First-principles data

Within DFT (PBEsol), Re_Fe in rhombohedral bismuth ferrite [R3c, rhombohedral] (1/8 substitution) is found to have a substitution energy of 0.74 eV.

Within r2SCAN+rVV10, N_S (site 1 of 2) in Y4CS3 [I4/mmm, tetragonal] (1/12 substitution) is found to have a substitution energy of 1.62 eV.

Within HSE06 hybrid DFT, Ga_Ge in Ti5Ge3 [P-31m, trigonal] (1/18 substitution) is found to have a substitution energy of 0.73 eV.

Si substituting for As (site 1 of 2) in In3As2Sb [P63mc] (1 in 12) was studied in vdW-DF (remark: doubtful: it includes the strain energy of another functional's geometry), where its substitution energy equals 1.21 eV.

Within r2SCAN meta-GGA, N_S (next to 1 Cd and 3 Mg) in Mg2Cd3S3Se2 [Cm, monoclinic] (1/9 substitution) (remark: doubtful) is found to have a substitution energy of 4.15 eV.

Within MACE-MPA-0 (machine-learned potential), Ge_Sb in NaBeSb [P63/mmc, hexagonal] (1/8 substitution) is found to have a substitution energy of 0.82 eV.

Within HSE06 hybrid DFT, Cl_C in rock-salt titanium carbide (1/27 substitution) (remark: doubtful) is found to have a substitution energy of 0.79 eV.

Within r2SCAN meta-GGA, Zn_Al (next to 6 Al, 3 Hf and 3 Nb) in Hf3NbAl2C2 [P3m1, trigonal] (1/8 substitution) is found to have a substitution energy of 0.81 eV.

Au substituting for Ag (site 3 of 3) in Ag3Cu [P4/nmm] (1 in 24) was studied in r2SCAN meta-GGA, where its substitution energy equals -0.33 eV.

Within PET-OMat-S (machine-learned potential), Pd_Pt in BaMgPt2Al [I-4m2, tetragonal] (1/10 substitution) is found to have a substitution energy of 0.52 eV.

Within DFT (PBEsol), Cu_Mg in MgZr2N3 [Pnma, orthorhombic] (1/8 substitution) is found to have a substitution energy of 3.06 eV.

Within optB86b-vdW, Bi substituting for Si in Hf3Si2 [P4/mbm] (1 in 12) (remark: doubtful: it includes the strain energy of another functional's geometry) is found to have a substitution energy of 2.52 eV.